Calculated properties

Compound, Symmetry, Case, Theory, Remark, Substitution energy E_sub [eV]
orthorhombic Ca5Cu2Cd, Fmmm, "substitutional strontium impurity at the calcium site (9-fold site), 1 in 20", r2SCAN+SOC, doubtful: it includes the strain energy of another functional's geometry, 0.17
hexagonal TaW3S2Se6, P-6m2, "substitutional phosphorus impurity at the selenium site (site 1 of 3), 1 in 18", r²SCAN, doubtful: it includes the strain energy of another functional's geometry, 1.40
Pt5Se6Te4, P-3m1, "Nb substituting for Pt (next to 3 Se and 3 Te), 1 in 20", r2SCAN+SOC, doubtful: it includes the strain energy of another functional's geometry, -0.18
wurtz-kesterite Ag2FeSiS4, -, "substitutional bismuth impurity at the silicon site, 1 in 4", SevenNet-0 (machine-learned potential), -, 1.52
trigonal Zr6RhSb2, P31m, "substitutional indium impurity at the antimony site, 1 in 6", r²SCAN, -, 1.51
RhClI2, -, "substitutional selenium impurity at the iodine site in a sheet, 1 in 16", r2SCAN+D3(BJ), doubtful: it includes the strain energy of another functional's geometry, 0.80
tetragonal Rb2ZnGeSe4, I-42m, "substitutional aluminum impurity at the zinc site, 1 in 4", GGA-PBEsol, -, 0.02
monoclinic In4P2AsSb, Cm, "substitutional carbon impurity at the arsenic site (site 2 of 2), 1 in 6", HSE, doubtful: it includes the strain energy of another functional's geometry, 3.29
tetragonal InGa3P2Sb2, P-4m2, "substitutional germanium impurity at the gallium site (next to 4 Sb), 1 in 12", r²SCAN, -, 1.24
orthorhombic CdHgZnS3, Pmm2, "substitutional gallium impurity at the zinc site (site 2 of 2), 1 in 4", GGA-PBEsol, -, 0.78
hexagonal Nb3Te4, P63/m, "substitutional molybdenum impurity at the niobium site, 1 in 12", HSE, -, 0.84
hexagonal MgPtSn, P-62m, "substitutional aluminum impurity at the platinum site (next to 3 Mg and 6 Sn), 1 in 9", GGA-PBEsol, doubtful, 2.18
In3GaAl2As6, Cm, "Pb substituting for In (site 2 of 3), 1 in 9", GGA-PBEsol, -, 1.28
hexagonal Ru2B3, P63/mmc, "substitutional bromine impurity at the boron site (6-fold site), 1 in 24", DFT-LDA, doubtful: it includes the strain energy of another functional's geometry, 6.69
rhombohedral NaMo6Se8, R-3, "substitutional sulfur impurity at the selenium site (next to 4 Mo), 1 in 16", r²SCAN, -, -0.34
trigonal TaNb2CN2, P3m1, "substitutional oxygen impurity at the carbon site (site 1 of 2), 1 in 8", GGA-PBEsol, -, -2.25
rhombohedral TaNbVC2, R3m, "substitutional silicon impurity at the carbon site (next to 3 Ta and 3 V), 1 in 14", HSE, -, 2.96
monoclinic AgZn2GaSe4, Pm, "substitutional germanium impurity at the gallium site, 1 in 4", GGA-PBEsol, -, 1.37
orthorhombic HfSnO4, Pmmm, "substitutional bismuth impurity at the hafnium site (site 2 of 2), 1 in 4", WC, doubtful: it includes the strain energy of another functional's geometry, 8.50
YSc3Cu4, P4/mmm, "Zr substituting for Sc (site 3 of 3), 1 in 12", GGA-PBEsol, -, 0.29
trigonal FrKAg2Te2, P-3m1, "substitutional chlorine impurity at the tellurium site, 1 in 8", HSE, doubtful: it includes the strain energy of another functional's geometry, 0.75
tetragonal Zn3Al, P4/mmm, "substitutional silver impurity at the zinc site (next to 4 Al and 8 Zn), 1 in 24", vdW-DF3-opt1, doubtful: it includes the strain energy of another functional's geometry, -0.16
tetragonal RhPt3, I4/mmm, "substitutional gold impurity at the rhodium site, 1 in 8", MACE-MPA-0 (machine-learned potential), -, 0.48
Yb2MnSe4, I41/amd, "Bi substituting for Mn, 1 in 4", MS-B86bl, doubtful: it includes the strain energy of another functional's geometry, 1.99
tetragonal Hg2SiS4, I-4, "substitutional gallium impurity at the mercury site (site 2 of 2), 1 in 10", r²SCAN, -, -0.17
tetragonal Zr5Te4, I4/m, "substitutional iron impurity at the zirconium site (12-fold site), 1 in 15", r²SCAN, -, 1.33
tetragonal Al8Si, I4/mmm, "substitutional thallium impurity at the aluminum site (next to 10 Al and 2 Si), 1 in 64", PET-OMat-S (machine-learned potential), -, 1.45
hexagonal BaPt2In, P63/mmc, "substitutional rubidium impurity at the barium site, 1 in 8", PET-OMAD-S (machine-learned potential), -, 1.69
orthorhombic IrNi3Ge2, Pmc21, "substitutional gallium impurity at the germanium site (next to 4 Ir and 5 Ni), 1 in 8", r²SCAN, -, -0.24
monoclinic In2GaPAs2, Pm, "substitutional germanium impurity at the arsenic site (site 4 of 4), 1 in 8", optB88-vdW, doubtful: it includes the strain energy of another functional's geometry, 1.02
tetragonal SnGe2, I41/amd, "substitutional indium impurity at the tin site, 1 in 10", r2SCAN+rVV10, -, 0.27
hexagonal BaZnPb, P63/mmc, "substitutional cadmium impurity at the zinc site, 1 in 8", WC, doubtful: it includes the strain energy of another functional's geometry, -0.11